Computed values

| Formula | Symmetry | Theory | Mean distance from the Cl site to its 4 nearest neighbours [Å] |
|---|---|---|---|
| K₄P₃Cl₃ | Cm | GGA-PBE | 3.080 |